Simulation summary

Crystal & Symmetry & Case & Functional & Result \\
\hline
S6 Te2 Zr1 & C2/m, monoclinic & (001) plane strained biaxially by -3% & r2SCAN+D3(BJ) & min. optical phonon freq. at Γ (imag. as negative) -25.74 cm^-1 \\
LaPbO2Br & I4mm & +2% biaxial strain in the (001) plane, other dimensions held & GGA-PBEsol & min. optical phonon freq. at Γ (imag. as negative) 52.91 cm^-1; direction-averaged optical dielectric constant 5.050; polarization-averaged long-wavelength refractive index 2.247; n$_{e}$ − n$_{o}$ -0.127 \\